First-principles data

r2SCAN+rVV10//rev-vdW-DF2 predicts that the dissociation step *CHCCHCHCO → *CHCHCCH + *CO on the (100) facet of Ir (remark: not checked against measurements) has a reaction energy for separately adsorbed reactants and products of -1.03 eV.

r2SCAN meta-GGA predicts that an O atom (bonded to 2 In and 2 Zn; 3.57 Å from the defect) at interstitial H (charge -1; as H on metal; nearest metals Zn at 1.6 Å, In at 1.8 Å, Zn at 2.4 Å, Zn at 2.9 Å and Zn at 3.1 Å) in amorphous In-Zn-O with In:Zn = 1:2 (remark: such values missed their lab check; a learned potential made the glass; usually not the lowest form at this charge) has a NQCC C_Q for ¹⁷O of 1.19 MHz and an electric-field-gradient (EFG) asymmetry η of 0.79.

RPBE on r2SCAN geometries gives one impact of a neutral 25 eV Ar atom on initially bare TiN(100), after adding 8.4 O per nm² (incident along the normal, aimed at a point 0.1 Å from the highest Ti atom, on a line that passes 0.10 Å from Ti at the top and 1.90 Å from O 0.2 Å above the top, slab at 0 K) (remark: not checked against measurements; one trajectory, not a mean) an E(relaxed slab) + E(departed species at rest) − E(initial slab) − E(free projectile) of 0.81 eV.

LAK on r2SCAN geometries predicts that a Zn atom (bonded to 5 O; to 4 O without the defect; 3.74 Å from the defect) at interstitial H (charge -1; as a hydroxyl; nearest metals Ga at 2.3 Å, Zn at 2.4 Å, Zn at 2.6 Å, Zn at 2.7 Å and Zn at 3.0 Å) in amorphous Ga-Zn-O with Ga:Zn = 1:2 (remark: such values missed their lab check; a learned potential made the glass; metals trap two of the electrons, and in HSE06 such forms are almost never as stable as charge +1; includes a lasting rearrangement of the glass) has a ⁶⁷Zn C_Q of 14.0 MHz.

HISS predicts that V_O near the amorphous-Al$_{2}$O$_{3}$/ZnO(11$\bar{2}$0) interface (0.8 Å into the amorphous Al2O3 from interface 2, at a site bonded to 2 Al + 1 Zn, Fermi level at the VBM of ZnO, against O2 molecules) (remark: one site in one model; not converged with the cell's size; not checked against measurements) has an E$_{f}$ (q = +1) of 3.35 eV and an E$_{f}$ (q = 0) of 6.30 eV.

HSE06 hybrid DFT predicts that the Ti$_{\mathrm{Hf}}$–H$_{\mathrm{i}}$ center in ferroelectric orthorhombic hafnium oxide (charge +2, spin 1/2, about C1 symmetry, nucleus: O with 3 Hf at 2.06 to 2.17 Å, 2.77 Å from the atom with the most spin) (remark: the electron may be partly the host's own) has a principal component of A(¹⁷O) with the smallest absolute value of 0.23 MHz, a ¹⁷O principal hyperfine coupling constant (middle by magnitude) of 0.41 MHz, a ¹⁷O HFC principal value A$_{ii}$ (greatest in magnitude) of -12.4 MHz and an A$_{iso}$^core(¹⁷O) of 3.46 MHz.

HSE06 hybrid DFT gives Fe$_{\mathrm{C}}$ in carbon (C) (Fd$\bar{3}$m, #227) (charge -1, spin 1/2, about C3v symmetry, nucleus: C with 3 C at 1.49 Å and 1 Fe at 1.75 Å, 1.75 Å from the atom with the most spin) an A(¹³C) principal value (smallest in magnitude) of -22.8 MHz, a principal ¹³C hyperfine coupling constant of intermediate magnitude of -22.8 MHz, an A(¹³C) principal value (largest in magnitude) of 28.5 MHz and a part of the ¹³C hyperfine constant a$_{iso}$ due to core-electron spin polarization of -19.4 MHz.

r2SCAN meta-GGA gives Mn interface diffusion at the Ru(0001) ∥ TiN(111) CSL interface (Ti termination) (domain-matched at 16:13 surface unit cells, 13.9° twist, TiN carrying strains of 0.3% and 0.3%) (remark: this method missed its lab check; an idealized interface) a Q = E$_{f}$ + E$_{m}$ along [2$\bar{1}$$\bar{1}$0] (E$_{f}$ = 0 if no defect must form) of 3.96 eV, a Q = E$_{f}$ + E$_{m}$ along [01$\bar{1}$0] (E$_{f}$ = 0 if no defect must form) of 3.96 eV, a minimum activation energy over directions, referenced to bulk diffusion of -1.02 eV and a lowest grain-boundary diffusion activation energy relative to bulk, including the segregation energy of -1.15 eV.

transition-state theory on HSE06-D3(BJ)//r2SCAN+rVV10 gives the reaction O-H* + AlMe3 → O-AlMe2* + CH4 (first ligand exchange) on α-quartz SiO$_{2}$(10$\bar{1}$0) (7.6 vicinal silanols nm⁻²) (in-plane supercell area 1.31 nm²) (remark: r2SCAN+rVV10 missed its lab check on barriers) a log₁₀ of the rate of crossing the barrier from the gas, per free site, in s⁻¹, at p = 1 Torr and T = 400 °C of 4.0, a base-10 logarithm of the rate constant (s⁻¹) at 100 °C, with the adsorbed state as the initial state of 6.8, a base-10 logarithm of the rate constant (s⁻¹) at 200 °C, with the adsorbed state as the initial state of 8.0, a base-10 logarithm of the rate constant (s⁻¹) at 300 °C, with the adsorbed state as the initial state of 8.8 and a base-10 logarithm of the rate constant (s⁻¹) at 400 °C, with the adsorbed state as the initial state of 9.3.

r2SCAN meta-GGA gives GaSb (F-43m) with Si on 6.25% of the Sb sites (1.1×10²¹ cm⁻³) (periodic array of neutral dopants, at the undoped r2SCAN+rVV10 lattice) (remark: not checked against measurements) a computed band gap change due to dopant-induced lattice strain alone of 0.135 eV.

r2SCAN+rVV10 predicts that the clean SrO-terminated tetragonal SrTiO$_{3}$(001) surface after substitution of 5.0 O nm⁻² by 2 F each (1.21 nm² slab cell) (remark: a rebuilt layer, which a real surface needn't reach; from a provisional projection) has a pre-modification mean ICOHP of the back bonds to O that survive, at surface Ti that becomes bonded to 1 added F of -4.44 eV and a mean ICOHP per intact Ti–O back bond in the modified surface, surface Ti carrying 1 added F of -4.87 eV.

r2SCAN+rVV10//rev-vdW-DF2 gives CN/Rh(100) (remark: the same calculation in rev-vdW-DF2 missed its lab check) a formation energy relative to CH$_{4}$(g), NH$_{3}$(g) and H$_{2}$(g) of 1.53 eV.

B3LYP-D4/C-PCM gives the second transition state in the aqueous cleavage of the Si-N bond of Si(OH)3-NHSiH3 (a cluster model of silicon nitride) by HF2⁻ (no further explicit waters, etchant at 1 mol/L, associative path; at this point: H transfer) an internuclear distance of the scissile Si–N bond to the leaving group of 1.847 Å and a magnitude of the imaginary wavenumber of 95 1/cm.

r2SCAN+rVV10 gives the etch step Cl2(g) → Cl (on the site's neighbour Ge) + Cl (on the site's own Si), with the surface's Si-Ge parted (the first reaction of Cl2 near the Si-Si back bond of (*Ge)(*GeH)(*Si)SiH) on dimerized Si$_{0.5}$Ge$_{0.5}$(100)-(2×1) with all dimer atoms singly capped by hydrogen (at a site with one Si that starts bonded to H at 1.49, Si at 2.36, Ge at 2.40 and Ge at 2.45 Å, 1.22 nm² cell) (remark: one random arrangement of the alloy) a TS bond distance of the Cl–Cl bond cleaved in the reaction of 2.28 Å.

r2SCAN ΔSCF gives the O atom (of those within 4 Å) whose 1s level changes most at interstitial H (charge -1) in InGaZnO$_{4}$ in the amorphous state (remark: not checked against measurements; a learned potential made the glass; some sites aren't minima in HSE06; some sites include a lasting rearrangement of the glass; most sites probably have a lower form) a 1-standard-deviation spread of the O 1s XPS chemical shift over 66 sites of 0.44 eV.

LAK on r2SCAN geometries predicts that an In atom (bonded to 5 O; to 6 O without the defect; 3.70 Å from the defect) at an O vacancy holding two H (charge +2; as one H on metal and a hydroxyl; the missing O was bonded to 1 In, 2 Ga and 1 Zn; nearest metals Ga at 1.7 Å, Zn at 2.0 Å, In at 2.2 Å, Ga at 2.9 Å and In at 3.8 Å) in amorphous In-Ga-Zn oxide (In:Ga:Zn = 2:1:1) (remark: such values missed their lab check, which had only other elements; a learned potential made the glass) has a ¹¹⁵In nuclear quadrupole coupling constant (C_Q) of 240 MHz.